Calculated properties

crystal; case; functional; remark; harmonic frequency [cm⁻¹]; harmonic wavenumber ν̃ of the deuterated analogue (D instead of H) [cm⁻¹]
α-cristobalite SiO2(101) with 4.9 single silanols per nm²; "band of the Si-O stretch of O bonded to Hf and Si (mixed with the Hf-O stretch of O bonded to Hf and Si; one mode per cell) at the reacting site before the step Hf-O-H* + Ti(OMe)4 → Hf-O-Ti(OMe)3* + MeOH (earlier: HfCl4 binds at O-H and loses Cl as HCl, then H2O replaces the grafted group's Cl with OH, releasing HCl (three times)), 1.6 nm² cell"; r²SCAN+rVV10; such values missed their lab check in r2SCAN+rVV10; 1051; 1045